Computed values

formula; case; theory; remark; net number of Rh atoms deposited per unit area per cycle at 200 °C [atoms/nm²]
thermal ALD of Rh on Rh(111) from Rh(acac)(CO)2, then chd; doses: 10 Pa for 2 s then 100 Pa for 10 s, with 5 s purges, acac: acetylacetonate, chd: 1,3-cyclohexadiene; a mean-field microkinetic model on rev-vdW-DF2 (worse than guessing on published processes); "this model missed its lab check; the model has no sink for the precursor's carbon, so any that stays limits growth; no growth of Rh, with solid C favoured; that may be false, as this functional puts deposition too far uphill; a gap in growth may be false, as a full layer can jam in the model"; 0.00